Computed values

Calculations on a substitutional Ti impurity at the Ga site (Ti_{Ga}) in ZB gallium arsenide (charge -1, 2 unpaired electrons) with PBEsol (remark: from a small supercell, whose images affect the defect strongly; the force constants are rough; sensitive to a small gap between the defect's levels) yield an on-site force constant of Ti (in any direction) of 10.9 eV/Å².